When a freestanding HfO2 membrane with (011) faces and 8 cation layers, derived from the polar oIII polymorph (Pca2_1) (Ps along c, 2 × (OH⁻ on the + face, H⁺ on the − face) adsorbed per cell of area 37 Å²) is calculated with PBEsol on r²SCAN+rVV10 geometries (remark: not checked against measurements; includes the effect of the field from its faces' net charge; it may have no barrier to the lower form; only metastable), the excess energy per surface area (mean of both faces, relative to the crystal and free H2O at 0 K) is 1.041 J/m² and the energy relative to the bulk monoclinic (P21/c) phase and free H2O at 0 K is 361.7 meV per cation.
When a freestanding Hf0.5Zr0.5O2 membrane with (100) faces and 2 cation layers, derived from the polar oIII polymorph (Pca2_1) (bulk polarization along c, layer-by-layer Hf/Zr ordering, no adsorbates, face labels follow the as-cut polarization) is calculated with HSE06 on r²SCAN+rVV10 geometries (remark: not checked against measurements; the film left that phase as it relaxed, and what it became depends on the search), the excess energy per surface area (mean of both faces, relative to the crystal) is 1.251 J/m², the energy relative to the bulk monoclinic (P21/c) phase is 1062.4 meV per cation and the vacuum level at the polarization's positive face minus that at its negative face is 0.00 eV.
We ran LDA on r²SCAN+rVV10 geometries on a freestanding ZrO2 membrane with (010) faces and 2 cation layers, derived from the polar oIII polymorph (Pca2_1) (top and bottom surfaces each losing 2 O per 27 Å² cell and gaining 2 F per O lost, polar direction c) (remark: not checked against measurements; the film left that phase as it relaxed, and what it became depends on the search) and found that its excess energy per surface area (mean of both faces, relative to the crystal and free HF and H2O at 0 K) is -1.488 J/m², its energy relative to the bulk monoclinic (P21/c) phase and free HF and H2O at 0 K is -1205.2 meV per cation and its magnitude of the difference between its faces' vacuum levels is 0.00 eV.